Within PBEsol on HSE06 geometries, a defect pair of a magnesium atom occupying a silicon lattice site and a beryllium atom occupying a silicon lattice site in 4H-SiC (4H polytype, charge 0, spin 1, on the hexagonal site of Si and the hexagonal site of Si, about C1 symmetry, nucleus: Si with 4 C at 1.84 to 1.90 Å, 1.87 Å from the atom with the most spin) (remark: may be spin-contaminated; the isotropic part lacks core polarization) is found to have an isotropic part of the ²⁹Si hyperfine tensor of 8.59 MHz and an axial spin-dipolar term b of the ²⁹Si A-tensor (A∥ = a_iso + 2b) of -1.04 MHz.